Computed values

Within MACE-MPA-0 (machine-learned potential), MgY3O in Pm-3m is found to have a ν (Hill average) of 0.259, a polycrystalline longitudinal sound velocity of 5.356 km/s, a S-wave velocity of the polycrystalline material of 3.056 km/s and an elastic Debye temperature θ$_{D}$ of 356.8 K.
Cs$_{2}$CaMgF$_{6}$ in #225 was studied in DFT (PBEsol), where its ν (Hill average) equals 0.262, its polycrystalline longitudinal sound velocity equals 4.855 km/s, its S-wave velocity of the polycrystalline material equals 2.757 km/s and its elastic Debye temperature θ$_{D}$ equals 361.1 K.
Within DFT (PBEsol), ordered V$_{3}$Ge$_{0.5}$Sn$_{0.5}$ in #200 is found to have a ν (Hill average) of 0.382, a polycrystalline longitudinal sound velocity of 5.804 km/s, a S-wave velocity of the polycrystalline material of 2.537 km/s and an elastic Debye temperature θ$_{D}$ of 355.1 K.
A15 Nb$_{3}$Pt was studied in DFT (PBEsol), where its ν (Hill average) equals 0.323, its polycrystalline longitudinal sound velocity equals 5.438 km/s, its S-wave velocity of the polycrystalline material equals 2.779 km/s and its elastic Debye temperature θ$_{D}$ equals 361.6 K.
NaLiS in #216 was studied in DFT (PBEsol), where its ν (Hill average) equals 0.327, its polycrystalline longitudinal sound velocity equals 5.448 km/s, its S-wave velocity of the polycrystalline material equals 2.760 km/s and its elastic Debye temperature θ$_{D}$ equals 342.8 K.
CuSiSO$_{2}$ in #26 was studied in rVV10, where its ν (Hill average) equals 0.294.
Within hybrid DFT (HSE06), HfFeIrGa in #216 is found to have a ν (Hill average) of 0.253, a polycrystalline longitudinal sound velocity of 5.229 km/s, a S-wave velocity of the polycrystalline material of 3.007 km/s and an elastic Debye temperature θ$_{D}$ of 407.0 K.
Within hybrid DFT (HSE06), ScHfAl$_{4}$ in #216 is found to have a ν (Hill average) of 0.168, a polycrystalline longitudinal sound velocity of 6.694 km/s, a S-wave velocity of the polycrystalline material of 4.229 km/s and an elastic Debye temperature θ$_{D}$ of 533.0 K.
Rb$_{3}$SO$_{4}$F in #215 was studied in DFT (PBEsol), where its ν (Hill average) equals 0.283, its polycrystalline longitudinal sound velocity equals 3.817 km/s, its S-wave velocity of the polycrystalline material equals 2.099 km/s and its elastic Debye temperature θ$_{D}$ equals 258.2 K.
La$_{2}$AgCuSi$_{2}$ in #187 was studied in DFT (PBEsol), where its ν (Hill average) equals 0.277, its polycrystalline longitudinal sound velocity equals 4.783 km/s, its S-wave velocity of the polycrystalline material equals 2.657 km/s and its elastic Debye temperature θ$_{D}$ equals 315.5 K.
Within DFT (PBEsol), Gd$_{2}$La$_{2}$ON$_{3}$ in #6 is found to have a ν (Hill average) of 0.255, a polycrystalline longitudinal sound velocity of 5.579 km/s, a S-wave velocity of the polycrystalline material of 3.201 km/s and an elastic Debye temperature θ$_{D}$ of 419.2 K.
Within DFT (PBEsol), Hf$_{2}$CuGa in #38 is found to have a ν (Hill average) of 0.293, a polycrystalline longitudinal sound velocity of 4.376 km/s, a S-wave velocity of the polycrystalline material of 2.367 km/s and an elastic Debye temperature θ$_{D}$ of 303.9 K.
vacancy-ordered double perovskite cesium zirconium bromide was studied in DFT (PBEsol), where its ν (Hill average) equals 0.269, its polycrystalline longitudinal sound velocity equals 2.091 km/s, its S-wave velocity of the polycrystalline material equals 1.176 km/s and its elastic Debye temperature θ$_{D}$ equals 119.2 K.
HfNb$_{3}$CN$_{3}$ in #221 was studied in DFT-LDA, where its ν (Hill average) equals 0.280, its polycrystalline longitudinal sound velocity equals 7.597 km/s, its S-wave velocity of the polycrystalline material equals 4.199 km/s and its elastic Debye temperature θ$_{D}$ equals 629.7 K.
Within DFT (r2SCAN), RuSn in #221 is found to have a ν (Hill average) of 0.345, a polycrystalline longitudinal sound velocity of 5.028 km/s, a S-wave velocity of the polycrystalline material of 2.443 km/s and an elastic Debye temperature θ$_{D}$ of 320.7 K.
Within DFT (PBEsol), Cs$_{2}$SrCdBr$_{6}$ in #225 is found to have a ν (Hill average) of 0.325, a polycrystalline longitudinal sound velocity of 2.908 km/s, a S-wave velocity of the polycrystalline material of 1.480 km/s and an elastic Debye temperature θ$_{D}$ of 148.5 K.